DFT results

Formula & Functional & Remark & Electronic reaction energy [eV] & Reaction free energy with each gas at 1 bar (200 °C) [eV] & Reaction free energy with each gas at 1 bar (300 °C) [eV] & Reaction free energy with each gas at 1 bar (400 °C) [eV] \\
\hline
reaction 2/3 Al(CH3)3(g) + MoI4(g) → Mo(s) + 2/3 AlI3(g) + 2 CH3I(g) & rev-vdW-DF2 & this method missed its lab check, putting depositions too far uphill & -0.89 & -1.28 & -1.36 & -1.44 \\